Computed values

* ZnAl₂SnO₆ (R3), ordered R3 structure with 77% unlike-atom pairs: DFT (PBEsol) hole effective mass (harmonic mean over directions) 2.172 m₀, total energy with respect to the R3 configuration with 100% unlike-atom pairs 6.075 meV/atom
* NaIBr₂ (R-3m): DFT (PBEsol) (remark: doubtful) average high-frequency dielectric constant 3.905, long-wavelength index of refraction (isotropic average) 1.976
* Np (P4/nmm), +3.6% biaxial strain in the (001) plane, other dimensions held: r2SCAN meta-GGA (remark: without LO-TO splitting) top zone-centre optical mode 124 cm-1
* GaBSi4As2 (I-4): r2SCAN meta-GGA ρ 3.798 g/cm3, mean nearest-neighbour distance 2.177 Å, unit-cell edge length a 5.309 Å, lattice parameter c 10.63 Å, As-site bond length averaged over the 4 nearest neighbours 2.421 Å
* PuIn3 (P4/mmm), +2.4% biaxial strain in the (001) plane: DFT (PBEsol) (remark: not the ground state) out-of-plane strain normal to (001) -2.252 %
* CdGa₂GeAs₄ (I-42m): r²SCAN-L V/N 24.3 Å^3/atom
* Cs₄KCuO₂S (P4/mmm): SevenNet-l3i5 (machine-learned potential) (remark: without LO-TO splitting) top zone-centre optical mode 623 cm-1
* AuNiAl₂ (P3m1): PET-OMat-S (machine-learned potential) formation enthalpy -0.17 eV atom⁻¹
* BaInAlO₄ (I4mm): r2SCAN meta-GGA formation enthalpy -2.52 eV atom⁻¹
* Au2AlBSe4 (I-4): HSE06 hybrid DFT V/N 21.4 Å^3/atom
* hexagonal Mn3Sn (P63/mmc), at 2 GPa: DFT (PBEsol) D(E) averaged from about 0.2 eV below to about 0.2 eV above E_F 1.077 states/eV per atom, degree of spin polarisation around E_F 27.33 %, Voigt–Reuss–Hill shear modulus 79.57 GPa, modulus of elasticity (Hill average) 208.2 GPa, elastic modulus C11 290.5 GPa, elastic modulus C12 139.2 GPa
* Pd4Ag5 (Immm), +1.5% biaxial strain in the (100) plane: r2SCAN meta-GGA V/N 16.4 Å^3/atom
* LaScNb2Si2 (Ima2): SevenNet-0 (machine-learned potential) (remark: doubtful: it relaxed to a cell whose proportions differ from the given one's by over 8%; without LO-TO splitting) top zone-centre optical mode 313 cm-1
* Zn2Hg4SSe5 (P3m1): PET-MAD-S 1.6+D3(BJ) (machine-learned potential) Voigt–Reuss–Hill shear modulus 16.59 GPa, modulus of elasticity (Hill average) 45.14 GPa, elastic modulus C11 72.61 GPa, elastic modulus C12 42.52 GPa, elastic modulus C13 38.74 GPa, elastic modulus C33 104.3 GPa
* WMo₂NbO₈ (P2/m): PBEsol+DMFT calculated energy band gap 0.00 eV
* Zr₂WSi₂ (P4/mbm): DFT (PBEsol) D(E) averaged from about 0.2 eV below to about 0.2 eV above E_F 0.333 states/eV per atom
* ScZrSnN (P-6m2): MACE-MPA-0 (machine-learned potential) (remark: without LO-TO splitting) top zone-centre optical mode 435 cm-1
* Pt₃Co₄Ni (Pm): PBEsol+DMFT calculated energy band gap 0.00 eV
* Sr4Ni3P (Pmm2): PET-OMat-S (machine-learned potential) formation enthalpy -0.31 eV atom⁻¹
* Ti₃Mo (I4/mmm): DFT (PBEsol) formation enthalpy 0.05 eV atom⁻¹
* Nb₂Os₃Co (R-3m): MACE-MPA-0 (machine-learned potential) bulk modulus B_0 290 GPa
* AlB₃Sb₄ (R3m): DFT (PBEsol) V/N 20.3 Å^3/atom
* Ca2OsBiO6 (R-3), -2% biaxial strain in the (0001) plane: HSE06 hybrid DFT absorption edge at α = 10 μm⁻¹ 2.549 eV, reflectance at 589 nm 21.14 %, real part of the complex refractive index at 589 nm 2.696, k (589 nm) 0.113, real part of the complex refractive index at 193 nm 2.193, k (193 nm) 0.855
* Sc₃CoAg₂ (P4/mmm), using the Sc₃CoCu₂ cell parameters: PBEsol+DMFT largest screened d-shell local moment in the paramagnetic phase 0.265 μB, instantaneous d-shell moment (maximum over sites) 1.418 μB, quasiparticle mass enhancement factor m*/m_b 1.117